HSE06 on r2SCAN geometries run on amorphous InGaZnO4 of low density (5.53 g/cm³), O atom (bonded to 2 In, 1 Ga and 1 Zn; 2.46 Å from the defect) at an O vacancy holding two H (charge 0; as two H on metals; the missing O was bonded to 4 In; nearest metals In at 2.1 Å, In at 2.3 Å, In at 2.3 Å, In at 2.5 Å and Zn at 3.5 Å) (remark: such values missed their lab check; a learned potential made the glass; the structure isn't a minimum in HSE06) finished: ¹⁷O C_Q = 2.44 MHz